Computed values

At the HSE06 level, the point defect H(Se) in MgZnSe2 in P-4m2 (an ordered alloy) (remark: this method missed its lab check) shows a maximum stable charge state, q_max of 1 e and a lowest stable charge state of -1 e.